When InPSeSn (#156) is calculated with TASK, the m_e* is 0.13 m_0.

When GaSSbSe₂ (#160) is calculated with rVV10, the m_e* is 0.26 m_0.

We ran r2SCAN+D3(BJ) on K2RhO2F (P-3m1) and found that its m_e* is 4.02 m_0.

When C₃N₆Y₂ (#12) is calculated with DFT (PBEsol), the m_e* is 0.78 m_0.

When BaSrCd2O2S2 (P3m1) is calculated with MVS, the m_e* is 0.29 m_0.

We ran DFT (LDA) on AlSScSe₃Zn (#1) and found that its m_e* is 0.96 m_0.

When Al2STeSe (Cc) is calculated with DFT (PBEsol) (remark: doubtful), the m_e* is 0.37 m_0.

When HfHgO₃ (#167) is calculated with DFT (r2SCAN), the m_e* is 0.38 m_0.

We ran DFT (r2SCAN) on Al₂CuLiS₄ (#82) and found that its m_e* is 0.42 m_0.

When ordered Ba₀.₅Sr₀.₅SnS₂ (#10) is calculated with WC, the m_e* is 0.26 m_0.

We ran revTPSS on HfN₂Zn (#166) and found that its m_e* is 0.55 m_0.

We ran r2SCAN+D3(BJ)-ATM on ordered Mg₀.₂₅Cd₀.₇₅Te₀.₂₅S₀.₅Se₀.₂₅ (#6) and found that its m_e* is 0.15 m_0.

We ran DFT (PBEsol) on Cs2N3I (P4/mbm) and found that its m_e* is 0.63 m_0.

We ran DFT (LDA) on ordered ZnS₀.₂Te₀.₈ (#82) and found that its m_e* is 0.10 m_0.

We ran PBEsol+SOC on MgHfSe3 (R-3) and found that its m_e* is 0.79 m_0.

We ran rSCAN on ordered Ga₀.₇₅Al₀.₂₅As₀.₂₅Sb₀.₅P₀.₂₅ (#6) (remark: doubtful) and found that its m_e* is 0.17 m_0.